| Crystal | Theory | Remark | Minimum energy thermochemically required for the reaction at 0 K [eV] |
|---|---|---|---|
| the gas-phase dissociative ionization e⁻ + Ir(OMe)2 → Ir(OMe) + OCH3⁺ (rearranged) + 2 e⁻ | B2GP-PLYP-D3(BJ)//ωB97X-D3(BJ) | not checked against measurements; a ground state's spin is unsure | 10.90 |